First-principles data

aluminium nitride (AlN) in P6$_{3}$mc, no. 186, ordered alloy with C on 1 of 8 Al sites, hexagonal wurtzite, P3m1-symmetric Al$_{7}$CN$_{8}$ cell with no net charge, shear deformation in the (10$\bar{1}$0)[$\bar{1}$2$\bar{1}$0] system, otherwise stress-free; r2SCAN (remark: run without spin, though a magnetic state lies lower at the highest stress); elastic strain energy per atom at a shear strain of 19.2% 123.6 meV atom⁻¹; elastic strain energy per atom at a shear strain of 21% 143.6 meV atom⁻¹; elastic strain energy per atom at a shear strain of 22.8% 163.2 meV atom⁻¹; elastic strain energy per atom at a shear strain of 24.5% 181.2 meV atom⁻¹
elemental silicon (Si) in Fd$\bar{3}$m, no. 227, ordered alloy with As on 1 of 32 Si sites, neutral Si$_{31}$As supercell, space group I$\bar{4}$3m, (111)[11$\bar{2}$] shear, all other stress components relaxed; r2SCAN; elastic strain energy per atom at a shear strain of 21% 107.4 meV atom⁻¹; elastic strain energy per atom at a shear strain of 24.5% 143.5 meV atom⁻¹; elastic strain energy per atom at a shear strain of 28% 182.5 meV atom⁻¹; elastic strain energy per atom at a shear strain of 31.5% 222.8 meV atom⁻¹; elastic strain energy per atom at a shear strain of 35% 263.5 meV atom⁻¹; elastic strain energy per atom at a shear strain of 38.5% 305.3 meV atom⁻¹